DFT results

| crystal | symmetry | case | functional | remark | work function minus that of the bare surface [eV] |
|---|---|---|---|---|---|
| Cu | Fm-3m | aluminum as a solute on the (111) face, Al substituting for a surface-layer Cu atom at the foot of the close-packed B-type step (triangular microfacet) on unreconstructed vicinal (332), terrace width 11.7 Å, one Al per 7.6 Å of step | DFT-PBEsol | converged only to about 0.04 eV | 0.05 |